rhombohedral CdS<sub>6</sub>Zn<sub>5</sub> [R3, rhombohedral], +4.5% uniaxial strain along [11-20]; Stillinger-Weber (force field); volume: 21 Å³/atom